When LaRhPdSbAs [P4/nmm, no. 129] is calculated with LDA, the electronic density of states near the Fermi level (within about 0.4 eV) is 0.457 states/eV per atom.
We ran HSE06 on the (010) facet of AuAg$_{4}$Al [Cmmm, no. 65] (slab thickness = 6.3 Å) (remark: doubtful: it includes the strain energy of another functional's geometry) and found that its specific surface energy is 1.0 J/m^2.
We ran PBEsol on Mg3SnSTe3 [Cm] and found that its formation energy per atom is -0.8 eV atom⁻¹.
We ran OFR2 on carbon at the nitrogen position (CN) (next to 3 Hf and 3 Sc) in Sc$_{2}$HfN$_{3}$ [P$\bar{3}$m1, no. 164] (substitution level 1/12) and found that its electronic density of states near the Fermi level (within about 0.4 eV) is 0.159 states/eV per atom.
We ran r²SCAN+rVV10 on iron at the copper position (Fe$_{Cu}$) (5-fold site) in α-copper(II) orthovanadate (substitution level 1/6) and found that its total magnetic moment per cell is 9 Bohr magnetons and its maximum spin magnetic moment on a single atom is 3.888 Bohr magnetons.
We ran r²SCAN on a neutral strontium self-interstitial (Sr$_{i}$) in Sr$_{2}$IrNi [R3m, no. 160] (simulation box of 28 atoms) and found that its electronic density of states near the Fermi level (within about 0.4 eV) is 1.016 states/eV per atom.
We ran optB88-vdW on In substituting for Pd (site 1 of 3) in La2Pd4Ge3Si [P-4m2] (1 in 16) (remark: doubtful: it includes the strain energy of another functional's geometry) and found that its substitution energy E$_{sub}$ is 0.8 eV.
We ran PET-MAD-S 1.6 (machine-learned potential) on the (100) facet of BaAgSb [I4$_{1}$md, no. 109] (slab thickness = 9.4 Å) and found that its specific surface energy is 0.8 J/m^2.
When W substituting for V in HfVGa [I4/mmm] (1 in 10) is calculated with r²SCAN, the electronic density of states near the Fermi level (within about 0.4 eV) is 0.784 states/eV per atom.
When a neutral yttrium self-interstitial (Y$_{i}$) in Ca$_{4}$Y$_{3}$ScTe$_{8}$ [R$\bar{3}$m, no. 166] (simulation box of 32 atoms) is calculated with HSE06, the electronic density of states near the Fermi level (within about 0.4 eV) is 0.461 states/eV per atom.
We ran HSE06+D3(BJ) on a neutral S vacancy (site 1 of 8) in TiSn3S8 [P3m1] (48-atom cell, from the pure elements) (remark: doubtful: it includes the strain energy of another functional's geometry) and found that its formation energy E$_{f}$ is 2.4 eV.
When the (110) surface of Rh3CoGa4 [P4/mmm] (10.5 Å film) is calculated with PBEsol, the electronic density of states near the Fermi level (within about 0.2 eV) is 0.422 states/eV per atom, the maximum spin magnetic moment on a single atom is 0.000 Bohr magnetons and the spin polarization around the Fermi energy is -9.30 %.